Within DFT (PBE), intermetallic Ir2NiCoAl4 (Cmmm) (remark: doubtful: it includes the strain energy of another functional's geometry) is found to have a formation energy per atom of -0.75 eV per atom.
Mg3S2Se (I-4m2) was studied in PBE+D3(BJ) (remark: doubtful: it includes the strain energy of another functional's geometry), where its formation energy per atom equals -1.41 eV per atom.
ordered Ge0.25Si0.75 (Cm) (+2% uniaxial strain along [001]) was studied in DFT (PBE), where its largest Ge–ligand distance in the first coordination shell equals 2.504 angstrom and its mean ε_trans equals -0.337 %.
BiEuO2Cl (Cmcm) was studied in PBE+U, where its formation energy per atom equals -2.41 eV per atom.
ordered Ge0.5Si0.5C (P-4m2) was studied in r2SCAN0, where its calculated bandgap energy equals 3.23 eV.
cubic TiCaO3 (-1% biaxial strain in the (001) plane) was studied in PET-OMat-S (machine-learned potential), where its energy relative to the unstrained structure equals 2.769 meV atom⁻¹ and its average of the two in-plane principal stresses (tension taken as positive) equals -3.850 GPa.
intermetallic Zr4PtZn (C2/m) (+1% biaxial strain in the (001) plane) was studied in PW91, where its cell volume per atom equals 20.4 Å³ per atom.
chalcopyrite GaCuSe2 (I-42d) (+1.6% biaxial strain in the (001) plane, other dimensions held) was studied in DFT (PBEsol), where its nearest-neighbor distance averaged over all atoms equals 2.429 angstrom, its shortest bond length from Se to its first coordination sphere equals 2.416 angstrom and its largest Se–ligand distance in the first coordination shell equals 2.468 angstrom.
intermetallic RuNiAl2 (Cmmm) (+3% uniaxial strain along [100]) was studied in DFT (PBEsol), where its cell volume per atom equals 12.7 Å³ per atom.
CdZn3Te4 (P3m1) (+1.2% biaxial strain in the (0001) plane) was studied in DFT (r2SCAN), where its CBM effective mass equals 0.12 m_0.
PdNi2 (C2/c) was studied in DFT (PBEsol), where its magnetic moment per atom equals 0.56 μB/atom.
tungsten titanium oxide (WTiO4) (Cmmm) (+4.5% shear strain between [010] and [100]) was studied in r2SCAN+D3(BJ)-ATM, where its calculated bandgap energy equals 0.00 eV.
Within PET-OMAD-S+D3(BJ) (machine-learned potential), As2Te3 (C2/m) is found to have a wavenumber of the lowest-lying optical phonon at the Brillouin zone centre (negative if imaginary) of 47.60 1/cm.
WNbGe2Si2 (Amm2) was studied in DFT (r2SCAN), where its cell volume per atom equals 14.8 Å³ per atom.
Within DFT (PBE), Mg2Cd3O5 (R3m) is found to have a cell volume per atom of 15.2 Å³ per atom.
Within PBEsol+D3(BJ), ordered AlP0.5As0.25Sb0.25 (Amm2) is found to have a CBM effective mass of 0.27 m_0.
Within SCAN, ordered Sn0.5Ge0.5Te (R-3m) (+2.25% shear strain between [1-100] and [0001]) is found to have a calculated bandgap energy of 0.00 eV.
HfTaC2 (P-4m2) (+1% biaxial strain in the (100) plane) was studied in PET-OMat-S (machine-learned potential), where its energy relative to the unstrained structure equals 2.695 meV atom⁻¹ and its average of the two in-plane principal stresses (tension taken as positive) equals 2.893 GPa.
Within DFT (PBEsol), strontium manganese osmium oxide (SrMnOsO4) (I4mm) is found to have a magnetic moment per atom of 0.70 μB/atom.
gadolinium cobalt germanide (GdCo2Ge) (Pnma) was studied in PBE+U, where its formation energy per atom equals -0.34 eV per atom.
Within WC, chalcopyrite ZnSiAs2 is found to have a cell volume per atom of 21.6 Å³ per atom.
molybdenum zirconium sulfide (MoZrS4) (Cmmm) was studied in PBEsol+SOC (remark: doubtful: it includes the strain energy of another functional's geometry), where its formation energy per atom equals -0.91 eV per atom.
cobalt platinum silicide (CoPt3Si8) (Cmmm) (+3% uniaxial strain along [001]) was studied in DFT (PBE), where its lattice parameter a equals 8.060 angstrom, its lattice parameter b equals 11.25 angstrom, its c equals 4.109 angstrom, its density ρ equals 7.747 g/cm^3, its nearest-neighbor distance averaged over all atoms equals 2.401 angstrom and its shortest bond length from Si to its first coordination sphere equals 2.327 angstrom.
Within DFT (PBEsol), copper zinc tin sulfide (Cu2ZnSnS4) (I-4) (remark: doubtful: the gap is so narrow that the bands may be crossed or inverted) is found to have a calculated bandgap energy of 0.14 eV.
Pb2Ge5Si5 (Pm) was studied in DFT (PBE), where its calculated bandgap energy equals 0.00 eV.
InGaZnO4 (R3m) (+2% biaxial strain in the (0001) plane) was studied in DFT (PBEsol), where its energy relative to the unstrained structure equals 6.944 meV atom⁻¹ and its average of the two in-plane principal stresses (tension taken as positive) equals 4.784 GPa.
Within DFT (PBEsol), tantalum niobium oxide (TaNbO5) (P2_1/m) (+1.6% biaxial strain in the (001) plane, other dimensions held) is found to have a CBM effective mass of 0.66 m_0.
ordered W0.5Mo0.5Se0.75Te1.25 (P3m1) (+2.25% shear strain between [1-100] and [0001]) was studied in rev-vdW-DF2, where its calculated smallest direct gap equals 0.702 eV.
A sheet of WS2 (+2% biaxial strain in its plane) was studied in DFT (PBEsol), where its energy relative to the unstrained structure equals 12.24 meV atom⁻¹ and its mean in-plane 2D stress (positive = tensile) equals 3.446 N/m.
Within LDA (VWN), a sheet of HfSe2 is found to have a CBM effective mass of 0.29 m_0.
cerium gold oxide (Ce2AuO4) (I4/mmm) was studied in DFT (PBEsol), where its cell volume per atom equals 14.2 Å³ per atom.
TlGaAs2 (P4/mmm) was studied in DFT (r2SCAN), where its average DOS within approximately ±0.2 eV of the Fermi level equals 0.349 states/eV per atom and its mean magnitude of the group velocity on the Fermi surface equals 9.117 10⁵ m/s.